DFT results

Compound, Space group, System, Method, Remark, Result
ScSi2, C2/c, -, r2SCAN, -, cell parameter a 5.219 Å; cell length b 5.221 Å; length of lattice vector c 15.11 Å
Fe₂PtPdNi₂, P4/mmm, -, EAM (force field), doubtful: it relaxed to a cell whose proportions differ from the given one's by over 8%, isotropic shear modulus μ (Hill approximation) 41.68 GPa; VRH Young's modulus 115.6 GPa; C11 229.4 GPa; C12 139.4 GPa; C13 167.8 GPa; C33 165.4 GPa
Nb7AlB6, C2, middle pair, r2SCAN+D3(BJ), -, density of electronic states g(E) within roughly 0.4 eV on either side of the Fermi level 0.247 states/eV per atom
Sn₂Ge₃Si₇, Pm, "Ga substitutional on Ge (GaGe) (site 2 of 3), 1 in 6", PET-OMAD-S (machine-learned potential), -, substitutional energy 0.1 eV